We ran DFT-LDA on a neutral aluminum-on-nickel antisite defect (9-fold site) in YNiAl (space group P$\bar{6}$2m) (27 atoms per supercell) and found that its density of states within about 0.4 eV of the Fermi level is 0.684 states/eV per atom.